Calculated properties

Crystal & Symmetry & Theory & Result & experiment \\
\hline
bismuth mercury fluoride (Bi$_2$HgF$_8$) & C2/m & DFT (r2SCAN) & B 72 GPa; shear modulus 26 GPa; Young's modulus 68 GPa & - \\
BaBiTeS$_2$ & P2$_1$/m & r2SCAN+rVV10 & volume per atom 29.7 Å^3/atom & - \\
strontium peroxide & P6$_3$/mmc & DFT (r2SCAN) & E$_f$ -2.01 eV atom⁻¹ & SrO2 (I4/mmm): formation enthalpy -153.6 kcal/mol (298 K) \\
lanthanum aluminum boride (La$_3$Al$_4$B$_{12}$) & P4/mmm & DFT-PBE & shear modulus 77 GPa; Young's modulus 193 GPa & - \\
RbTaB$_2$O$_6$ & Cmcm & DFT (r2SCAN) & net magnetic moment μ 0.00 μ_B/atom & - \\
BaAlBO4 & P63 & DFT (r2SCAN) & ρ$_{calc}$ 4.46 g cm⁻³; energy relative to competing phases 28 meV/atom; E$_{coh}$ per atom 6.40 eV atom⁻¹ & - \\
cesium silver fluoride (CsAgF$_6$) & R-3 & DFT (r2SCAN) & volume per atom 17.5 Å^3/atom & - \\
Ba-Ag-Au-Bi compound Ba$_3$Ag$_2$AuBi$_3$ & Cmcm & DFT (r2SCAN) & ρ$_{calc}$ 8.03 g cm⁻³; energy relative to competing phases 4 meV/atom; E$_{coh}$ per atom 3.30 eV atom⁻¹; total DOS at the Fermi energy 0.018 per eV per atom & - \\
cesium sodium ruthenium oxide (Cs$_2$NaRuO$_4$) & P-1 & DFT-PBE & E$_f$ -1.27 eV atom⁻¹ & - \\
CsSc(SeO$_3$)$_2$ & P6$_3$mc & r2SCAN+rVV10 & ρ$_{calc}$ 4.01 g cm⁻³; energy relative to competing phases 107 meV/atom; E$_{coh}$ per atom 4.58 eV atom⁻¹ & - \\
Mn-Co compound MnCo & I4$_1$/amd & DFT-PBE & net magnetic moment μ 0.00 μ_B/atom & - \\
calcium technetium silicide (CaTc$_2$Si$_2$) & I4/mmm & DFT (r2SCAN) & E$_f$ -0.49 eV atom⁻¹ & - \\